DFT results

[HSE06-D3(BJ)//r2SCAN+rVV10] α-cristobalite SiO2(101) with 4.9 single silanols per nm², etch step (*O)3SiBr + HF(g) + H2O(g) → (*O)2SiBrF + *OH + H2O(g) (HF breaking the Si-O back bond, with H2O as the proton's relay), 1.63 nm² cell (remark: r2SCAN+rVV10 missed its lab check on barriers): activation energy from the adsorbed state = 1.54 eV, transition-state energy minus the sum of the isolated reactant energies = 0.23 eV, reverse barrier height (from an intermediate state) = 0.38 eV
[rev-vdW-DF2//r2SCAN+rVV10] bare Cu(111), reaction Ru(EtCp)(dmpd) → Ru(dmpd)* + EtCp* (Ru(EtCp)(dmpd) = (2,4-dimethylpentadienyl)(ethylcyclopentadienyl)ruthenium), 0.88 nm² cell (remark: r2SCAN+rVV10 missed its lab check on barriers; crowded by its periodic images; the saddle covers only part of the step): activation barrier from the adsorbed state = 1.41 eV, transition-state level, with the zero of energy at the separated reactants = 0.50 eV
[HSE06-D3(BJ)//r2SCAN+rVV10 with a CCSD(T) cluster correction] F-terminated Si(100)-(2×1) (one F per dimer atom), etch step (*Si)2CF2 + HF(g) → (*Si)CHF2 + *SiF (HF breaking the C-Si back bond; once the site has reacted with 1 F2; C in place of the reacting Si atom), 1.18 nm² surface cell (remark: r2SCAN+rVV10 missed its lab check on barriers): activation energy from the adsorbed state = 2.40 eV, transition-state energy minus the sum of the isolated reactant energies = 2.17 eV, backward activation energy Ea,b = 3.35 eV, overall energy barrier (largest rise from any state to a later one) = 2.40 eV
[r2SCAN+rVV10] clean TiC(100), reaction SiMe3(NMe2) → C5H14NSi* + H* (by C-H scission; SiMe3(NMe2) = (dimethylamino)trimethylsilane), 1.21 nm² supercell (remark: this method missed its lab check on barriers): activation barrier from the adsorbed state = 1.07 eV, transition-state level, with the zero of energy at the separated reactants = -0.02 eV
[ωB97M-V//r2SCAN+rVV10] clean GaN(10-10), reaction NH3(g) → NH2* + H* (dissociative adsorption; NH2 goes to the Al atom and H to the N atom) at two bonded surface atoms (bare Al and bare N), 1.32 nm² cell (remark: r2SCAN+rVV10 missed its lab check on barriers): activation energy from the adsorbed state = 0.90 eV, ΔE‡ measured from the infinitely separated reactants = -1.05 eV
[HSE06-D3(BJ)//r2SCAN+rVV10] amorphous Al2O3 film surface with an areal OH density of 7.2/nm², reaction [C6H6N]* + MoOF4 → F* + [C6H6N]MoOF3 at a full inhibitor layer of aniline (bound by aniline + OH* → C6H6N* + H2O; 4.5 per nm²), less one molecule per cell,, 1.11 nm² supercell (remark: not checked against measurements; from a constrained structure, not a true saddle; its electronic state is in doubt; one patch of a glass that a learned potential made; the slab has a lower form): activation barrier from the adsorbed state = 1.03 eV
[RPBE//r2SCAN+rVV10] clean Rh(111) surface, reaction BuSH → C4H9S* + H* (by C-H scission; BuSH = butanethiol), 0.99 nm² supercell (remark: r2SCAN+rVV10 missed its lab check on barriers; a lower path may exist; its electronic state is in doubt; r2SCAN+rVV10's magnetism here may be an artefact): activation barrier from the adsorbed state = 0.98 eV, transition-state level, with the zero of energy at the separated reactants = 0.66 eV
[rev-vdW-DF2//r2SCAN+rVV10] 2×1-reconstructed Si0.5Ge0.5(100) surface, one F per dimer atom, etch step F2(g) → F (on a further Ge) + F (on its neighbour Ge and a further Ge), with the surface's Ge-Ge parted (the first reaction of F2 near the Si-Ge back bond of (*Ge)2SiF2; once the site has reacted with 1 F2), at a site where one Ge atom starts bonded to Si at 2.37, Ge at 2.43, Ge at 2.44, Ge at 2.44 Å, 1.22 nm² cell (remark: r2SCAN+rVV10 missed its lab check on barriers; another bond may react more easily; one random arrangement of the alloy): activation energy from the adsorbed state = 0.04 eV, relative energy of the transition state, with the separated reactants as zero = -0.10 eV, activation barrier in the reverse direction = 4.37 eV, overall barrier (largest rise from any state to a later one) = 0.04 eV
[optB88-vdW//r2SCAN+rVV10] Cu2O(100) with 5.6 bridging OH per nm² (a model of copper's native oxide), reaction Mo(CO)6 → Mo(CO)5* + CO, 1.43 nm² cell (remark: r2SCAN+rVV10 missed its lab check on barriers): activation barrier from the adsorbed state = 1.04 eV, transition-state level, with the zero of energy at the separated reactants = 0.47 eV
[r2SCAN+rVV10] Al0.25Ga0.75N(0001) 2×2 (N adatoms, H-covered), reaction Mg(C5H5)2(g) + H* → MgC5H5* + C5H6(g) (exchange with a surface group; the molecule's C atom bonds to the surface group's H atom, and the rest of the molecule stays on the surface) at a surface N adatom, 1.04 nm² surface cell (remark: not checked against measurements; a higher saddle may lie on the way; one random arrangement of the alloy; the saddle covers only a later part of the step): activation energy from the start of the reaction path = 1.36 eV, ΔE‡ measured from the infinitely separated reactants = 0.52 eV, ΔE‡_rev (adsorbed products) = 0.52 eV, effective energy barrier including the desorption step (largest climb from any state to any later state) = 1.54 eV
[RPBE//r2SCAN+rVV10] clean Mo(110) surface, reaction triazole → C2H3N3* (with its ring open; triazole = 1,2,4-triazole), 1.12 nm² supercell (remark: r2SCAN+rVV10 missed its lab check on barriers): activation barrier from the adsorbed state = 0.43 eV, transition-state level, with the zero of energy at the separated reactants = -0.35 eV
[RPBE//r2SCAN+rVV10] otherwise H-covered 4H-SiC(000-1) with bilayer steps, reaction C2H2(g) → C2H2* (addition to dangling bonds; one C atom bonds to each site) at two neighbouring atoms of a step's edge (bare Si and bare Si), 2.62 nm² cell (remark: r2SCAN+rVV10 missed its lab check on barriers; a spin crossing wasn't calculated; a structure isn't fully relaxed; its electronic state is in doubt): activation barrier relative to an intermediate = 0.09 eV, ΔE‡ measured from the infinitely separated reactants = 0.17 eV, ΔE‡_rev = 3.48 eV, overall energy barrier (largest rise from any state to a later one) = 0.17 eV